Crystal; System; Functional; Remark; Result
Mo at the (11-23)[1-100] symmetric tilt grain boundary in hcp Ru; one solute atom per 0.83 nm²; r2SCAN; "not checked against measurements; the host has moments that may be an artifact"; free surface segregation energy E_seg (bulk Ru substitutional reference, as-cleaved solute site, exothermic negative) -0.09 eV
W segregant at the Ti-terminated Ru(0001)/TiN(111) coincidence interface; area per solute 1.01 nm², supercell with 16:13 surface cells, rotation angle 13.9°, in-plane strains in TiN of 0.3% and 0.3%; r2SCAN; "not checked against measurements; an idealized interface, with no sites tried inside the TiN; the conductor would break within itself first"; fracture-surface segregation energy of a solute in Ru, from a bulk substitutional site to the Ru fracture surface, negative if bound -0.43 eV
Ru(0001)/β-Si3N4(0001) CSL heterointerface containing Mg; area per solute 1.58 nm², supercell with 25:3 surface cells, rotation angle 30°, in-plane strains in Si3N4 of 2.6% and 2.6%; r2SCAN; "not checked against measurements; an idealized interface, with no sites tried inside the Si3N4; includes a transfer of charge that parted faces wouldn't have"; ΔE_seg (free surface) for a solute moving from a bulk Ru substitutional site onto the Si3N4 fracture surface, negative if bound -1.91 eV
cobalt segregated at the Ru(0001)∥Si-terminated 3C-SiC(111) coincidence interface; area per solute 0.76 nm², supercell with 4:3 surface cells, rotation angle 30°, in-plane strains in SiC of 1.4% and 1.4%; r2SCAN; "not checked against measurements; an idealized interface, with no sites tried inside the SiC; includes a transfer of charge that parted faces wouldn't have"; ΔE_seg (free surface) for a solute moving from a bulk Ru substitutional site onto the SiC fracture surface, negative if bound -0.07 eV